Calculated properties

compound & symmetry & theory & density [g/cm³] & energy above competing phases [meV/atom] & experimental value \\
\hline
Li-Nb-Rh-In compound LiNbRhIn & F-43m & DFT (r2SCAN) & 8.38 & -22 & - \\
2H-molybdenum ditelluride & P6_3/mmc & r2SCAN+D4 & 7.51 & -79 & density 7.8 g/cm³ (2H (α)) \\